Calculated properties

compound & symmetry & case & theory & mean NN distance [Å] & vertical height h between the lowest and highest atoms [Å] & lattice constant a [Å] & b-axis lattice constant [Å] \\
\hline
HfTiS2Se2 & C2/m & sheet, 1 layer & HSE06+D3 & 2.490 & 3.116 & 3.582 & 6.196 \\